crystal	symmetry	theory	N(E_F) [per eV per atom]
Ti3Ir2CuGa2Al	Amm2	DFT (r2SCAN)	0.23